Calculated properties

At the r2SCAN+rVV10 level, Sc3Si6N11 [P4bm] shows a magnetization M of 0.00 μ_B/atom. At the r2SCAN+rVV10 level, SrCu4Zn8 [I4/mmm] shows a volume per atom of 14.7 A^3/atom. According to PBEsol, Ag7Ga5 [C2/m] has a volume per atom of 16.5 A^3/atom. According to r2SCAN, Mn5As4 [Cmc21] has a volume per atom of 17.3 A^3/atom. At the r2SCAN level, ScCu6Si2 [P4/mmm] shows a density of 6.75 g/cm3, an energy above the lowest-energy combination of other phases of 39 meV atom⁻¹, a cohesive energy of 4.34 eV per atom and an electronic density of states at the Fermi level N(EF) of 0.33 per eV per atom. At the r2SCAN level, the (0001) surface of Ba3SrNb2O9 [P63/m] shows a semi-local DFT ionization potential (IP) of 3.57 eV and an EA (semi-local DFT) of -0.69 eV. At the r2SCAN level, Pr2Tb2ScSi4 [P21/c] (remark: 4f moments left out; the magnetic order is undecided) shows a magnetization M of 0.11 μ_B/atom. According to HSE06, NASICON-type PbTi4(PO4)6 has a calculated lowest direct bandgap of 4.55 eV and a calculated electronic band gap Eg with SOC included of 4.53 eV. At the r2SCAN level, the (011) Zr6C2O surface [Pnnm] shows a surface formation energy of 2.00 J/m2. At the LDA level, AlB2-type ZrB2 shows a magnetization M of 0.00 μ_B/atom. According to r2SCAN, TaV3C [C2/m] has a volume per atom of 12.9 A^3/atom. According to r2SCAN+rVV10, Sc2GeTe4 [C2/m] has a density of 5.45 g/cm3, an energy above the lowest-energy combination of other phases of 47 meV atom⁻¹ and a cohesive energy of 4.22 eV per atom. According to r2SCAN, V4Ni2N [Fd-3m] has a volume per atom of 11.2 A^3/atom. According to r2SCAN+rVV10, the (110) SrTaO2N surface [P4/mmm] has a surface formation energy of 1.46 J/m2. According to r2SCANh, inverse spinel NiFe2O4 [Imma] has a calculated lowest direct bandgap of 2.38 eV, a density of 5.43 g/cm3 and an energy above the lowest-energy combination of other phases of -36 meV atom⁻¹. In the lab, NiFe2O4 (Fd-3m) shows a density of 5.38 g/cm³ (theoretical (fully dense) density). According to r2SCAN, the (100) MgHf3N4 surface [Pm-3m] (remark: on the MgHfN2 side of (100), O next to Hf, H to Hf and N) has a kinetic barrier to dissociation of surface-bound H2O with the r2SCAN meta-GGA of 0.03 eV and a r²SCAN transition state energy for dissociative chemisorption of H2O of -0.753 eV. According to the study of doping limits (r2SCAN, against HSE06's band edges), CuInTe2 [I-42d] has a p-type pinning energy relative to the VBM of -0.31 eV and a depth of the n-type pinning level below the bottom of the conduction band of 0.224 eV. At the r2SCAN+rVV10 level, Pt2Sb3Te [P-3m1] shows a G of 25 GPa and a Young modulus of 66 GPa. At the r2SCAN+rVV10 level, schafarzikite-type ZnSb2O4 shows a G of 17 GPa and a Young modulus of 45 GPa. At the HSE06+D3 level, In2TeSe [P-6m2] shows a calculated lowest direct bandgap of 0.71 eV, a calculated electronic band gap Eg with SOC included of 0.61 eV, a density of 5.88 g/cm3 and an energy above the lowest-energy combination of other phases of 21 meV atom⁻¹. According to r2SCAN, hexagonal OsB has a density of 16.18 g/cm3, an energy above the lowest-energy combination of other phases of -16 meV atom⁻¹, a cohesive energy of 7.42 eV per atom and an electronic density of states at the Fermi level N(EF) of 0.24 per eV per atom. At the r2SCAN level, the (111) Ag2ZnGeTeS3 surface [Cm] shows a surface formation energy of 0.37 J/m2. At the r2SCAN level, the (102) surface of La2FeO5 [P21/c] shows a surface formation energy of 0.54 J/m2. According to the study of doping limits (r2SCAN, against HSE06's band edges), Cu2BeSnS4 [I-4] has a depth of the n-type pinning level below the bottom of the conduction band of 0.72 eV, a p-type pinning energy relative to the VBM of 0.13 eV and a lesser of the p-type doping limit above EV and the n-type doping limit below EC of 0.13 eV.